Simulation summary

Q: What does GW (G0W0 from PBE) give for TiZnO2Cl2 in Pmm2 (constrained to the CdTiO2Cl2 lattice)?
A: The computed E_gap is 4.36 eV.

Task: estimate the DFT-HSE06 result for HfGeO4 in Cmmm.
Answer: computed E_gap 3.15 eV